{"formula": "amorphous indium gallium zinc oxide with an atomic ratio of In:Ga:Zn = 2:3:1", "case": "Ga atom (bonded to 5 O; to 4 O without the defect; 2.72 Å from the defect) at interstitial H (charge +1; as a hydroxyl; nearest metals Ga at 2.4 Å, Ga at 2.7 Å, Ga at 2.7 Å, Ga at 3.4 Å and In at 3.5 Å)", "xc": "LAK on r2SCAN geometries", "remark": "such values missed their lab check; a learned potential made the glass", "⁷¹Ga quadrupole coupling constant (C_Q) [MHz]": 24.7}
{"formula": "amorphous Ga-Zn oxide (Ga:Zn = 5:1)", "case": "Ga atom (bonded to 4 O; 2.97 Å from the defect) at an O vacancy with one H 4.0 Å away (charge +1; as H on metal; the missing O was bonded to 3 Ga; the metals nearest to the vacant site are Ga at 1.7 Å, Ga at 2.1 Å, Ga at 2.4 Å, Ga at 3.0 Å and Ga at 3.4 Å)", "xc": "HSE06 on r2SCAN geometries", "remark": "such values missed their lab check; a learned potential made the glass; includes a lasting rearrangement of the glass", "⁷¹Ga quadrupole coupling constant (C_Q) [MHz]": 41.9}
{"formula": "a-In-Ga-O (cation ratio In:Ga = 2:1)", "case": "Ga atom (bonded to 4 O; to 5 O without the defect; 2.81 Å from the defect) at an O vacancy (charge +2; the missing O was bonded to 3 Ga; nearest metals Ga at 2.2 Å, Ga at 2.5 Å, Ga at 2.6 Å, Ga at 2.8 Å and Ga at 3.1 Å)", "xc": "LAK on r2SCAN geometries", "remark": "such values missed their lab check; a learned potential made the glass; the structure isn't a minimum in HSE06", "⁷¹Ga quadrupole coupling constant (C_Q) [MHz]": 33.6}
{"formula": "amorphous Ga2O3 (a-Ga2O3)", "case": "Ga atom (bonded to 5 O; 4.00 Å from the defect) at an O vacancy with one H 2.1 Å away (charge -1; as H on metal; the missing O was bonded to 3 Ga; the metals nearest to the vacant site are Ga at 1.4 Å, Ga at 1.6 Å, Ga at 2.2 Å, Ga at 3.2 Å and Ga at 3.6 Å)", "xc": "LAK on r2SCAN geometries", "remark": "such values missed their lab check; a learned potential made the glass; metals trap two of the electrons", "⁷¹Ga quadrupole coupling constant (C_Q) [MHz]": -18.4}
{"formula": "amorphous indium gallium zinc oxide with an atomic ratio of In:Ga:Zn = 3:1:1", "case": "Ga atom (bonded to 4 O; 3.57 Å from the defect) at an O vacancy holding one H (charge -1; as H on metal; the missing O was bonded to 2 In and 2 Zn; nearest metals Zn at 1.7 Å, Zn at 1.9 Å, In at 2.4 Å, Zn at 2.5 Å and Ga at 3.2 Å)", "xc": "LAK on r2SCAN geometries", "remark": "such values missed their lab check; a learned potential made the glass; it may ionize in a larger cell; metals trap two of the electrons, and in HSE06 such forms are almost never as stable as charge +1; includes a lasting rearrangement of the glass", "⁷¹Ga quadrupole coupling constant (C_Q) [MHz]": -11.7}
{"formula": "amorphous In-Ga-Zn oxide (In:Ga:Zn = 1:2:1)", "case": "Ga atom (bonded to 4 O; 3.61 Å from the defect) at interstitial H (charge +1; as a hydroxyl; nearest metals Ga at 2.4 Å, Ga at 2.5 Å, Zn at 2.9 Å, In at 3.1 Å and Ga at 3.2 Å)", "xc": "DFT-r2SCAN", "remark": "such values missed their lab check; a learned potential made the glass", "⁷¹Ga quadrupole coupling constant (C_Q) [MHz]": -7.1, "asymmetry parameter of the nuclear quadrupole interaction": 0.64}
{"formula": "InGaZnO4 in a low-density amorphous state at 4.75 g/cm³", "case": "Ga atom (bonded to 4 O; 3.83 Å from the defect) at an O vacancy holding one H (charge +1; as H on metal; the missing O was bonded to 2 In and 1 Ga; nearest metals Ga at 1.7 Å, In at 2.2 Å, In at 2.3 Å, Ga at 3.0 Å and Zn at 3.1 Å)", "xc": "LAK on r2SCAN geometries", "remark": "such values missed their lab check; a learned potential made the glass", "⁷¹Ga quadrupole coupling constant (C_Q) [MHz]": 13.5}
{"formula": "amorphous In-Ga-Zn oxide (In:Ga:Zn = 1:3:6)", "case": "Ga atom (bonded to 4 O; 3.34 Å from the defect) at an O vacancy (charge 0; the missing O was bonded to 1 Ga and 3 Zn; nearest metals Zn at 1.4 Å, Ga at 1.6 Å, Zn at 2.4 Å, Zn at 2.6 Å and Zn at 3.3 Å)", "xc": "LAK on r2SCAN geometries", "remark": "such values missed their lab check; a learned potential made the glass; includes a lasting rearrangement of the glass", "⁷¹Ga quadrupole coupling constant (C_Q) [MHz]": 15.7}